Calculated properties

the reaction CH2C(O)CHC(O)O* → CH2C(O)CHCO* + O* on Rh(100) / rev-vdW-DF2 (remark: this method missed its lab check) / activation barrier relative to the adsorbed reactant 1.19 eV
dissociation step *cyclo[CH(SiCl₃)CHCHCHCH] → *C5H5 + *SiCl₃ on HfSi(210) (Si-terminated, axes b < c < a) / RPBE//rev-vdW-DF2 (remark: the reactant is unbound in this method, so this means little) / activation barrier relative to the adsorbed reactant 0.63 eV